DFT (PBE) predicts that ScNbFe4 (#216) has a volume of 13.6 A^3/atom.